We ran r2SCAN on Mo2CrWB16 in P-1 (remark: doubtful: it includes the strain energy of another functional's geometry) and found that its energy of mixing from MoCrB8 and MoWB8 in the C2/m structure is 6.078 meV/atom.